Calculated properties

LAK on r2SCAN geometries gives an In atom (bonded to 4 O; to 5 O without the defect; 2.58 Å from the defect) at an O vacancy holding one H (charge +1; as H on metal; the missing O was bonded to 3 In and 1 Ga; nearest metals Ga at 1.7 Å, In at 2.3 Å, In at 2.6 Å, In at 2.7 Å and In at 3.3 Å) in amorphous indium gallium zinc oxide with an atomic ratio of In:Ga:Zn = 3:1:1 (remark: such values missed their lab check, which had only other elements; a learned potential made the glass) a quadrupole coupling C_Q of ¹¹⁵In of 251 MHz.
ωB97M-V without VV10//ωB97X-D3(BJ) predicts that gaseous GeCl3(StBu) (name: (tert-butanethiolato)trichlorogermane) (remark: not checked against measurements) has a mean static electronic polarizability of 21.2 Å³.
optB88-vdW//rev-vdW-DF2 gives the surface reaction H2O(ads) + O(ads) → 2 OH(ads) on W(110) (remark: the same calculation in rev-vdW-DF2 missed its lab check; a lower minimum lies just before the saddle) an activation barrier from the separately adsorbed reactants of 0.39 eV.
GGA-PBEsol gives Ag on Co's site in B20 CoSi [P213] (remark: not checked against measurements) a lowest principal value of the elastic dipole (positive if it expands the crystal) of 11.5 eV, a middle principal value of the elastic dipole (positive if it expands the crystal) of 11.5 eV and a highest principal value of the elastic dipole (positive if it expands the crystal) of 15.4 eV.